Simulation summary

crystal	space group	experimental value	method	result
monoclinic thorium triselenide	P2$_{1}$/m	density = 6.69 g/cm³ (ZrSe3 type, directly measured, not X-ray)	rev-vdW-DF2	crystallographic density D$_{x}$ 6.74 g/cm³; energy relative to competing phases 39 meV per atom
triclinic Hg$_{3}$TeF$_{6}$	P1	-	rev-vdW-DF2	crystallographic density D$_{x}$ 6.94 g/cm³
Na4H3(OH)	R3m	-	rev-vdW-DF2	crystallographic density D$_{x}$ 1.61 g/cm³; energy relative to competing phases 21 meV per atom
cubic K$_{2}$Na(BF$_{4}$)$_{3}$	P2$_{1}$3	-	r2SCAN+rVV10	crystallographic density D$_{x}$ 2.18 g/cm³; energy relative to competing phases 47 meV per atom; energy of cohesion 5.02 eV/atom
LiInGeTe4	I-4	-	r2SCAN+rVV10	crystallographic density D$_{x}$ 5.18 g/cm³; energy of cohesion 3.06 eV/atom
tetragonal BiSbO$_{2}$I$_{2}$	P4mm	-	r2SCAN+rVV10	crystallographic density D$_{x}$ 7.18 g/cm³; energy relative to competing phases 51 meV per atom; energy of cohesion 3.33 eV/atom
trigonal indium selenide bromide	P3m1	InSeBr (CdCl2 type, R-3m): density = 5.11 g/cm³ (experimental density, not X-ray)	r2SCAN+rVV10	crystallographic density D$_{x}$ 4.78 g/cm³; energy relative to competing phases 58 meV per atom; energy of cohesion 3.07 eV/atom
RaPdPb	P213	-	r2SCAN+rVV10	crystallographic density D$_{x}$ 9.13 g/cm³; energy relative to competing phases 26 meV per atom; energy of cohesion 3.68 eV/atom; N(E$_{F}$) 0.21 per eV per atom
rhombohedral CeCrF$_{6}$	R-3	-	r2SCAN+U	crystallographic density D$_{x}$ 5.49 g/cm³; energy relative to competing phases 57 meV per atom
hexagonal Nb$_{3}$Te$_{4}$	P6$_{3}$/m	-	r2SCAN meta-GGA	crystallographic density D$_{x}$ 7.07 g/cm³; energy relative to competing phases -42 meV per atom; energy of cohesion 4.61 eV/atom; N(E$_{F}$) 0.48 per eV per atom
tetragonal LiBa$_{2}$Bi$_{3}$	I4mm	-	DFT (PBE)	crystallographic density D$_{x}$ 7.11 g/cm³; energy relative to competing phases 64 meV per atom; energy of cohesion 2.87 eV/atom; N(E$_{F}$) 0.59 per eV per atom
orthorhombic Ti$_{2}$Ir$_{2}$AlB$_{2}$	Cmmm	-	DFT (PBE)	crystallographic density D$_{x}$ 10.54 g/cm³; energy relative to competing phases -12 meV per atom; energy of cohesion 6.85 eV/atom; N(E$_{F}$) 0.32 per eV per atom